r2SCANh run on NiO (Fm-3m) finished: energy of formation = -1.48 eV per atom [measured: formation enthalpy -240 kJ/mol (cubic, 298 K)]
r2SCAN+U run on natisite-type lithium vanadyl silicate, neutral oxygen vacancy (Vac_O), O-rich chemical potentials finished: defect formation energy = 4.83 eV
r2SCAN+rVV10 run on CuAu-ordered CuInTe2 (P-4m2) finished: shear modulus = 21 GPa, Young's modulus = 57 GPa [measured: CuInTe2 (chalcopyrite, I-42d): Young's modulus 64 GPa (ultrasound)]
r2SCAN+rVV10 run on Fe₂Ga₂S₅ (P-3m1, #164) finished: largest atomic moment = 3.35 μB, magnetisation = 0.00 T
r²SCAN run on Tm₂RuCd₂ (I4/mmm, #139), neutral thulium vacancy (VTm), Tm-rich chemical potentials finished: defect formation energy = 2.95 eV
the study of doping limits (r2SCAN, against HSE06's band edges) run on 4H-silicon carbide finished: n-type doping limit below the conduction-band bottom = -1.26 eV, p-type doping limit above the valence-band top = -0.67 eV
BEEF-vdW, on RPBE's structures run on Y₃Ge₄(0 1 0) surface (Cmcm, #63) finished: adsorption energy of O by BEEF-vdW = -1.62 eV
r²SCAN run on Co3NiSi8 (Pm-3m) finished: energy of formation = -0.42 eV per atom
r2SCAN+rVV10 run on o-MgB₁₂C₂ finished: energy of formation = -0.20 eV per atom
r2SCAN+U run on NiSn(BO₃)₂ (R-3, #148), neutral oxygen vacancy (VO) finished: change of the net moment by a vacancy = 0.00 μB
PBEsol run on Th₅AsSe₄(0 1 0) surface (Immm, #71) finished: work function = 2.75 eV
r²SCAN run on Mg₁₅Zn₁₆SnS₃₂ (I-4m2, #119) finished: electronic permittivity by r2SCAN = 4.72